Computed values

Within WC, ordered Zr<sub>0.5</sub>Ti<sub>0.5</sub>Si<sub>0.5</sub>Ge<sub>0.5</sub> (space group Pmmm) (superlattice with 1/1 periodicity) is found to have a heat of formation of -0.57 eV atom⁻¹.